Simulation summary

## BaMgZnSb2 (space group P3m1)
r²SCAN results
ρ: 5.08 g/cm³
signed distance to the hull of all other phases (positive above): 30 meV atom⁻¹
energy of cohesion: 2.84 eV per atom

## Li3Sn3Ge2 (space group P63/mcm)
r²SCAN results
ρ: 5.41 g/cm³
signed distance to the hull of all other phases (positive above): 203 meV atom⁻¹
energy of cohesion: 2.81 eV per atom
D(E_F): 0.36 per eV per atom

## Pt3Hf4SnS16 (space group R-3m, no. 166)
r2SCAN+rVV10 results
ρ: 6.17 g/cm³
signed distance to the hull of all other phases (positive above): 10 meV atom⁻¹
energy of cohesion: 5.21 eV per atom

## K7Pd6Se12I (space group R3m, no. 160)
r²SCAN results
ρ: 4.50 g/cm³
signed distance to the hull of all other phases (positive above): 54 meV atom⁻¹
energy of cohesion: 3.22 eV per atom

## Ca2YC6 (space group C2/m, no. 12)
r²SCAN results
ρ: 2.96 g/cm³
signed distance to the hull of all other phases (positive above): 75 meV atom⁻¹
energy of cohesion: 6.21 eV per atom
D(E_F): 0.11 per eV per atom

## rutile TeO2
r²SCAN results
ρ: 6.10 g/cm³
energy of cohesion: 3.37 eV per atom
D(E_F): 0.026 per eV per atom
observed: TeO2 (P41212): cohesive energy 241.8 kcal/mol; TeO2 (tetragonal, P41212): density 5.99 g/cm³ (298 K, X-ray density)

## CdZnHf2N4 (space group R3m)
r2SCAN+rVV10 results
ρ: 9.94 g/cm³
signed distance to the hull of all other phases (positive above): 80 meV atom⁻¹
energy of cohesion: 5.55 eV per atom

## Ca2Hf2TiSn3O14 (space group Cc, no. 9)
r²SCAN results
ρ: 6.54 g/cm³
signed distance to the hull of all other phases (positive above): 18 meV atom⁻¹
energy of cohesion: 6.11 eV per atom

## Ba3Bi4O12 (space group P4/mmm, no. 123)
PBE0 results
ρ: 7.75 g/cm³
signed distance to the hull of all other phases (positive above): 31 meV atom⁻¹

## LiInGa2 (space group P4/mmm, no. 123)
r²SCAN results
ρ: 5.90 g/cm³
signed distance to the hull of all other phases (positive above): 99 meV atom⁻¹
energy of cohesion: 2.55 eV per atom
D(E_F): 0.32 per eV per atom

## AuAs2Te2 (space group R-3m, no. 166)
r2SCAN+rVV10 results
ρ: 8.51 g/cm³
signed distance to the hull of all other phases (positive above): 71 meV atom⁻¹
energy of cohesion: 2.94 eV per atom
D(E_F): 0.50 per eV per atom

## AlV3O6F2 (space group Pmma)
r2SCAN+U results
ρ: 4.33 g/cm³
signed distance to the hull of all other phases (positive above): 32 meV atom⁻¹